DFT results

InGaAs (In fraction 0.3125)/In0.4375Al0.5625As0.5P0.5 heterojunction on In0.25Ga0.75As(001)
functional: HSE06+SOC
CBO (In0.4375Al0.5625As0.5P0.5 − In0.3125Ga0.6875As): 0.607 eV
VBO (In0.3125Ga0.6875As − In0.4375Al0.5625As0.5P0.5): 0.537 eV
computed band gap E_g of In0.3125Ga0.6875As: 0.809 eV
computed band gap E_g of In0.4375Al0.5625As0.5P0.5: 1.95 eV

AlGaAs (Al fraction 0.1875)/In0.25Ga0.75As0.0625P0.9375 heterojunction on GaAs(001)
functional: HSE06+SOC
CBO (In0.25Ga0.75As0.0625P0.9375 − Al0.1875Ga0.8125As): 0.138 eV
VBO (Al0.1875Ga0.8125As − In0.25Ga0.75As0.0625P0.9375): 0.250 eV
computed band gap E_g of Al0.1875Ga0.8125As: 1.53 eV
computed band gap E_g of In0.25Ga0.75As0.0625P0.9375: 1.92 eV

In0.6875Ga0.3125As/In0.6875Al0.3125As on In0.75Al0.25As(001)
functional: HSE06+SOC
CBO (In0.6875Al0.3125As − In0.6875Ga0.3125As): 0.380 eV
VBO (In0.6875Ga0.3125As − In0.6875Al0.3125As): 0.153 eV
computed band gap E_g of In0.6875Ga0.3125As: 0.405 eV
computed band gap E_g of In0.6875Al0.3125As: 0.938 eV

β-(Al0.125Ga0.875)2O3/β-Al0.75In0.25GaO3 heterojunction on β-(Al0.125Ga0.875)2O3(010)
functional: a dielectric-dependent hybrid+SOC
CBO (β-Al0.75In0.25GaO3 − β-(Al0.125Ga0.875)2O3): 0.250 eV
computed band gap E_g of β-(Al0.125Ga0.875)2O3: 5.31 eV
computed band gap E_g of β-Al0.75In0.25GaO3: 5.58 eV

SiGe (Ge fraction 0.1875)/SiGe (Ge fraction 0.21875) heterojunction on Si(001)
functional: HSE06+SOC
CBO (Si0.78125Ge0.21875 − Si0.8125Ge0.1875): 0.00846 eV
VBO (Si0.8125Ge0.1875 − Si0.78125Ge0.21875): -0.0330 eV
computed band gap E_g of Si0.8125Ge0.1875: 0.980 eV
computed band gap E_g of Si0.78125Ge0.21875: 0.956 eV

In0.0625Ga0.9375As0.5625Sb0.4375/In0.125Al0.75Ga0.125As0.6875Sb0.3125 heterojunction on InP(001)
functional: HSE06+SOC
CBO (In0.125Al0.75Ga0.125As0.6875Sb0.3125 − In0.0625Ga0.9375As0.5625Sb0.4375): 0.512 eV
VBO (In0.0625Ga0.9375As0.5625Sb0.4375 − In0.125Al0.75Ga0.125As0.6875Sb0.3125): 0.450 eV
computed band gap E_g of In0.0625Ga0.9375As0.5625Sb0.4375: 0.648 eV
computed band gap E_g of In0.125Al0.75Ga0.125As0.6875Sb0.3125: 1.61 eV

InGaAs (In fraction 0.25)/InAlAs (In fraction 0.375) heterojunction on In0.25Ga0.75As(001)
functional: HSE06+SOC
CBO (In0.375Al0.625As − In0.25Ga0.75As): 0.583 eV
VBO (In0.25Ga0.75As − In0.375Al0.625As): 0.292 eV
computed band gap E_g of In0.25Ga0.75As: 0.883 eV
computed band gap E_g of In0.375Al0.625As: 1.76 eV

In0.25Ga0.75N/In0.125Ga0.875N on GaN(10−10)
functional: HSE06+SOC
CBO (In0.125Ga0.875N − In0.25Ga0.75N): 0.285 eV
computed band gap E_g of In0.25Ga0.75N: 2.43 eV
computed band gap E_g of In0.125Ga0.875N: 2.77 eV

InAsP (P fraction 0.0625)/InAsP (P fraction 0.625) heterojunction on InAs0.5P0.5(001)
functional: HSE06+SOC
CBO (InAs0.375P0.625 − InAs0.9375P0.0625): 0.260 eV
VBO (InAs0.9375P0.0625 − InAs0.375P0.625): 0.269 eV
computed band gap E_g of InAs0.9375P0.0625: 0.375 eV
computed band gap E_g of InAs0.375P0.625: 0.903 eV

CaZrO3/SrTiO3 heterojunction on SrTiO3(001)
functional: a dielectric-dependent hybrid+SOC
remark: this method failed a lab check: barrier for electrons
CBO (SrTiO3 − CaZrO3): -2.06 eV

InAs/GaSb heterojunction on In0.75Al0.25As(001)
functional: HSE06+SOC
CBO (GaSb − InAs): 1.02 eV
VBO (InAs − GaSb): -0.646 eV
computed band gap E_g of InAs: 0.316 eV
computed band gap E_g of GaSb: 0.687 eV
experiment: the interface of GaSb with InAs: valence band offset 0.51 eV (GaSb's edge is the higher); the interface of InAs with GaSb: conduction band offset 0.88 eV (GaSb's edge is the higher, 300 K)

Hg0.375Zn0.0625Cd0.5625Te/CdTe on CdTe(001)
functional: HSE06+SOC
CBO (CdTe − Hg0.375Zn0.0625Cd0.5625Te): 0.442 eV
VBO (Hg0.375Zn0.0625Cd0.5625Te − CdTe): 0.206 eV
computed band gap E_g of Hg0.375Zn0.0625Cd0.5625Te: 0.619 eV
computed band gap E_g of CdTe: 1.27 eV

SiGe (Ge fraction 0.1875)/Si0.0625Ge0.90625Sn0.03125 heterojunction on Si(110)
functional: HSE06+SOC
remark: a layer has next to no gap
CBO (Si0.0625Ge0.90625Sn0.03125 − Si0.8125Ge0.1875): -0.00401 eV
computed band gap E_g of Si0.8125Ge0.1875: 0.955 eV

In0.125Ga0.875As/Al0.375Ga0.625As0.6875P0.3125 on In0.125Ga0.875As(001)
functional: HSE06+SOC
CBO (Al0.375Ga0.625As0.6875P0.3125 − In0.125Ga0.875As): 0.456 eV
VBO (In0.125Ga0.875As − Al0.375Ga0.625As0.6875P0.3125): 0.266 eV
computed band gap E_g of In0.125Ga0.875As: 1.05 eV
computed band gap E_g of Al0.375Ga0.625As0.6875P0.3125: 1.77 eV

GaAs/ZnS0.5Te0.5 on GaAs(110)
functional: HSE06+SOC
remark: this method failed a lab check: barrier for electrons
CBO (ZnS0.5Te0.5 − GaAs): 0.437 eV

In0.4375Ga0.5625As0.625P0.375/In0.5Al0.3125Ga0.1875P on GaAs(001)
functional: HSE06+SOC
CBO (In0.5Al0.3125Ga0.1875P − In0.4375Ga0.5625As0.625P0.375): 0.389 eV
VBO (In0.4375Ga0.5625As0.625P0.375 − In0.5Al0.3125Ga0.1875P): 0.609 eV
computed band gap E_g of In0.4375Ga0.5625As0.625P0.375: 1.20 eV
computed band gap E_g of In0.5Al0.3125Ga0.1875P: 2.20 eV